First-principles data

[r²SCAN with HSE06 band edges] monoclinic ZrO₂ (space group P2₁/c), C-on-O substitution, Wyckoff position 4e at (0.43, 0.17, 0.66) (remark: further charges may be stable): classical ΔEb for nonradiative electron capture at charge +4 = 0.61 eV
[r²SCAN with HSE06 band edges] La2WO6 (space group Pmn21), W on La's site, site 4b at 0.16 0.01 0.51 (remark: further charges may be stable): ΔEb (classical, nonradiative hole capture, q = +2) = 1.05 eV
[r²SCAN with HSE06 band edges] orthorhombic ordered Sr₀.₇₅Ca₀.₂₅O (space group Cmmm), vanadium-on-Ca substitution: ΔEb (classical, nonradiative hole capture, q = +1) = 0.40 eV
[r²SCAN with HSE06 band edges] Sr2GeO4 (space group P21/c), As on Ge's site: ΔEb (classical, nonradiative hole capture, q = -1) = 0.35 eV
[r²SCAN with HSE06 band edges] wolframite-type MgMoO₄, Co-on-Mg substitution (remark: further charges may be stable): classical ΔEb for nonradiative electron capture at charge +1 = 0.62 eV
[r²SCAN with HSE06 band edges] orthorhombic In₂SnO₅ (space group Cmcm), Fe-on-Sn substitution (remark: further charges may be stable): classical ΔEb for nonradiative electron capture at charge +1 = 0.14 eV
[r²SCAN with HSE06 band edges] wolframite-type InNbO₄, In interstitial (remark: further charges may be stable): ΔEb (classical, nonradiative hole capture, q = +1) = 1.17 eV
[r²SCAN with HSE06 band edges] hexagonal Ag₂HfF₆ (space group P6̄2m), Nb-on-Hf substitution (remark: further charges may be stable): ΔEb (classical, nonradiative hole capture, q = 0) = 0.41 eV, PL peak position for radiative hole capture by the 0 charge state = 1.71 eV
[r²SCAN with HSE06 band edges] ThOSe (space group P4/nmm), Nb on Th's site: classical ΔEb for nonradiative electron capture at charge +1 = 0.05 eV
[r²SCAN with HSE06 band edges] orthorhombic KNb₃O₈ (space group Cmcm), Ni-on-Nb substitution, at (0, 0.37, 0.06), Wyckoff 8f (remark: further charges may be stable): classical ΔEb for nonradiative electron capture at charge +1 = 0.19 eV, peak emission energy Eem for electron capture at charge +1 (if radiative) = 0.99 eV
[r²SCAN with HSE06 band edges] orthorhombic Ba₅Si₂N₆ (space group P2₁2₁2₁), N on the Si site, 4a site at (0.19, 0.38, 0.15): classical ΔEb for nonradiative electron capture at charge 0 = 0.32 eV
[r²SCAN with HSE06 band edges] tetragonal ordered Hf₀.₇₅Zr₀.₂₅O₂ (space group I4̄2m), Nb-on-Zr substitution: ΔEb (classical, nonradiative hole capture, q = 0) = 2.49 eV
[r²SCAN with HSE06 band edges] orthorhombic Sc(TeO₃)F (space group Pnna), vanadium-on-Sc substitution, 4d position, fractional coordinates 0.07, 0.25, 0.25: classical ΔEb for nonradiative electron capture at charge +1 = 0.49 eV
[r²SCAN with HSE06 band edges] stillwellite-type BaBPO₅, Ge-on-B substitution (remark: further charges may be stable): ΔEb (classical, nonradiative hole capture, q = 0) = 0.19 eV, PL peak position for radiative hole capture by the 0 charge state = 1.39 eV
[r²SCAN with HSE06 band edges] monoclinic ordered Mg₀.₇₅Zn₀.₂₅O (space group Cm), Co-on-Mg substitution, 2a site at (0.25, 0, 0.92): classical ΔEb for nonradiative electron capture at charge +1 = 0.53 eV
[r²SCAN with HSE06 band edges] cubic TiSiO₄ (space group F4̄3m), Nb-on-Ti substitution (remark: further charges may be stable): ΔEb (classical, nonradiative hole capture, q = 0) = 3.02 eV
[r²SCAN with HSE06 band edges] BaAgP3O9 (space group P212121), interstitial Ba (remark: further charges may be stable): ΔEb (classical, nonradiative hole capture, q = +1) = 0.99 eV
[r²SCAN with HSE06 band edges] orthorhombic MgTe₂O₅ (space group Pbcn), Fe-on-Mg substitution (remark: further charges may be stable): classical ΔEb for nonradiative electron capture at charge +1 = 0.37 eV, peak emission energy Eem for electron capture at charge +1 (if radiative) = 1.01 eV
[r²SCAN with HSE06 band edges] rhombohedral double perovskite Ba₂BiSbO₆, Pb-on-Bi substitution: classical ΔEb for nonradiative electron capture at charge 0 = 0.69 eV
[r²SCAN with HSE06 band edges] scheelite LaNbO₄, F-on-O substitution (remark: further charges may be stable): ΔEb (classical, nonradiative hole capture, q = 0) = 3.29 eV
[r²SCAN with HSE06 band edges] cubic ordered In₁.₅Ga₀.₅O₃ (space group Ia3̄), Co-on-Ga substitution: classical ΔEb for nonradiative electron capture at charge +1 = 0.31 eV, peak emission energy Eem for electron capture at charge +1 (if radiative) = 0.83 eV
[r²SCAN with HSE06 band edges] Ba4Ti3O10 (space group Fmm2), Fe on Ti's site, site 8c at 0 0.14 0.49: classical ΔEb for nonradiative electron capture at charge 0 = 0.20 eV, peak emission energy Eem for electron capture at charge 0 (if radiative) = 0.97 eV
[r²SCAN with HSE06 band edges] M'-type LuTaO₄, Ta interstitial: ΔEb (classical, nonradiative hole capture, q = +4) = 0.67 eV
[r²SCAN with HSE06 band edges] GaNbO4 (space group C2/m), Cl on O's site, site 4i at 0.14 0 0.02: ΔEb (classical, nonradiative hole capture, q = 0) = 4.35 eV